Simulation summary

r2SCAN on HSE06 geometries run on m-HfO2, Nb_Hf-Zr_Hf complex, 0 charge state, S = 1/2, symmetry close to C1 finished: total spin population on the Hf atoms = 0.04 electrons, total spin population on the Nb atoms = 0.75 electrons, total spin population on the O atoms = 0.20 electrons, total spin population on the Zr atoms = 0.02 electrons